The etch step (*O)2SiF2 + CF2(g) → (*O)SiF2-CF2-*O (CF2 inserting into the Si-O back bond; once the site has reacted with 1 HF) on amorphous SiO$_{2}$ with 4.1 × 10¹⁴ F atoms/cm² (reactant geometry around one Si of the site: r(Si-F) = 1.56, 1.57 Å, r(Si-O) = 1.60, 1.60 Å, the 1.60 Å bond dissociates, in-plane cell area 1.45 nm²) was studied in HSE06-D3(BJ)//r2SCAN+rVV10 (remark: r2SCAN+rVV10 missed its lab check on barriers; one patch of a glass that a learned potential made; one site of one small amorphous model; the surface is metastable, as it has a lower form), where its activation barrier relative to the adsorbed reactants equals 0.61 eV, its relative TS energy (separated reactants = 0) equals 0.38 eV, its energy barrier for the reverse reaction equals 1.23 eV and its overall activation energy (maximum energy increase from any state to any subsequent state) equals 0.61 eV.